Simulation summary

Ba2SrFeSn2O9 in P3m1
functional: MS-PBEl
remark: doubtful: it includes the strain energy of another functional's geometry
E_form: -2.05 eV atom⁻¹